DFT results

With r²SCAN, we obtain for thorium impurity at the CSL Σ5 (210)[001] symmetric tilt boundary in fcc iridium (one solute atom per 0.83 nm²) (remark: this method missed its lab check) a segregation energy from a substitutional site in bulk Ir (negative if bound) (most stable site) of -3.05 eV.